Computed values

Task: estimate the r²SCAN with HSE06 band edges result for V on Zn's site in brannerite-type ZnV2O6 in C2/m.
Answer: number of unpaired electrons per defect of charge +3 0.00, number of unpaired electrons per defect of charge +2 1, number of unpaired electrons per defect of charge +1 2 and number of unpaired electrons per defect of charge 0 3

Q: What does r²SCAN+rVV10 with HSE06 band edges give for vanadium on the Mg site in ordered Mg0.5Cd0.5Se in P3m1, #156?
A: The number of unpaired electrons per defect of charge +1 is 2 and the number of unpaired electrons per defect of charge 0 is 3.

Task: estimate the r²SCAN with HSE06 band edges result for a Cl(F) center in BeF4H5LiN2 in Pna21, #33 (Wyck. 4a, frac. coords. 0.2 0.89 0.8).
Answer: number of unpaired electrons per defect of charge +1 1 and number of unpaired electrons per defect of charge 0 0.00

Q: What does r²SCAN with HSE06 band edges give for an O(i) center in I3NaO8 in P-4, #81 (remark: further charges may be stable)?
A: The number of unpaired electrons per defect of charge +2 is 2, the number of unpaired electrons per defect of charge +1 is 1 and the number of unpaired electrons per defect of charge -2 is 0.00.

Q: What does r²SCAN with HSE06 band edges give for a Na(Rh) center in NaO4RhZr in Imma, #74 (remark: further charges may be stable)?
A: The number of unpaired electrons per defect of charge -1 is 1 and the number of unpaired electrons per defect of charge -2 is 0.00.

Task: estimate the r²SCAN+rVV10 with HSE06 band edges result for As on Se's site in CdAlAsSe in R3m (remark: further charges may be stable).
Answer: number of unpaired electrons per defect of charge 0 1 and number of unpaired electrons per defect of charge -1 0.00

Q: What does r²SCAN+rVV10 with HSE06 band edges give for a Sn(Bi) center in Bi2Ca2Se5 in P-3m1, #164?
A: The number of unpaired electrons per defect of charge +1 is 0.00, the number of unpaired electrons per defect of charge 0 is 1 and the number of unpaired electrons per defect of charge -1 is 0.00.

Q: What does r²SCAN with HSE06 band edges give for a Sb(Ge) center in trigonal F6GeK2?
A: The number of unpaired electrons per defect of charge +1 is 0.00, the number of unpaired electrons per defect of charge 0 is 1 and the number of unpaired electrons per defect of charge -1 is 0.00.

Task: estimate the r²SCAN with HSE06 band edges result for a C(O) center in AgIrO8S2 in C2/m, #12 (Wyckoff position 8j (0.02, 0.26, 0.29)).
Answer: number of unpaired electrons per defect of charge +1 1, number of unpaired electrons per defect of charge 0 0.00 and number of unpaired electrons per defect of charge -1 1

Q: What does r²SCAN+rVV10 with HSE06 band edges give for Sn on As's site in SrAs in P-62m (site 4h at 1/3 2/3 0.21)?
A: The number of unpaired electrons per defect of charge +1 is 2 and the number of unpaired electrons per defect of charge -1 is 0.00.

Task: estimate the r²SCAN with HSE06 band edges result for an In(Cd) center in wurtz-stannite CdLi2S4Si.
Answer: number of unpaired electrons per defect of charge +1 0.00, number of unpaired electrons per defect of charge 0 1 and number of unpaired electrons per defect of charge -1 0.00

Task: estimate the r²SCAN with HSE06 band edges result for an O(i) center in Hf3N2O3 in Cm, #8 (remark: further charges may be stable).
Answer: number of unpaired electrons per defect of charge +1 1, number of unpaired electrons per defect of charge 0 0.00 and number of unpaired electrons per defect of charge -2 0.00